DFT results

## Lu in place of Al at the 180° domain wall on (10-10) in wurtzite AlN, the zigzag inversion boundary IDB*, charge 0, one defect per 93 Å² of wall
r2SCAN+rVV10 results
minimum bond length at Lu in the minimum-energy configuration at the domain wall: 2.10 Å
net atomic charge of Lu from Bader analysis, most stable site at the DW: 1.93 e
shortest Lu bond length in the preferred domain: 2.10 Å
net Bader charge of Lu in the lower-energy domain: 1.92 e